{"compound": "Ga4PAs3", "space_group": "Amm2, #38", "method": "PBEsol", "hole conductivity effective mass (directional harmonic mean) [m_e]": 0.105, "GH [GPa]": 45.57, "isotropic Young's modulus in the Voigt–Reuss–Hill (VRH) scheme [GPa]": 113.2, "ν_VRH": 0.242, "Vickers hardness predicted by an empirical model [GPa]": 6.881}
{"compound": "NaNiSi3O8", "space_group": "P-1, #2", "method": "PBE+U", "formation energy [eV/atom]": -2.7}
{"compound": "YGaAlN3", "space_group": "Imm2, #44", "method": "revPBE", "theoretical Eg^dir [eV]": 1.290}
{"compound": "YRe2SiC", "space_group": "Cmcm, #63", "system": "under uniaxial strain of +0.5% in the [001] direction", "method": "r²SCAN", "distance from silicon to the furthest atom in its first coordination sphere [angstrom]": 2.492, "mean ε_trans [%]": -0.172}
{"compound": "TiGe3O8", "space_group": "C2/m", "system": "+2% biaxial strain in the (010) plane", "method": "PBE", "hole conductivity effective mass (directional harmonic mean) [m_e]": 1.554}
{"compound": "Mo2Cr2CN3", "space_group": "P3m1, #156", "system": "(10-10) in-plane biaxial strain of +1.5%", "method": "PBE", "remark": "doubtful", "mean density of states in a window of roughly ±0.2 eV centred on EF [states/eV per atom]": 0.513, "strain energy [meV atom⁻¹]": 9.630, "mean in-plane stress σ∥ (positive = tensile) [GPa]": 10.95}
{"compound": "InGa3B4O12", "space_group": "R32, #155", "method": "MACE-MPA-0 (machine-learned potential)", "softest optical mode frequency at q = 0 (negative if unstable) [1/cm]": 86.63}
{"compound": "TaTi2C2Si", "space_group": "P3m1, #156", "system": "strained +1.5% in shear between [1-100] and [11-20]", "method": "r²SCAN", "remark": "doubtful: the average over energy may be far from the value at the Fermi level itself, and can even change the other way", "mean density of states in a window of roughly ±0.4 eV centred on EF [states/eV per atom]": 0.321}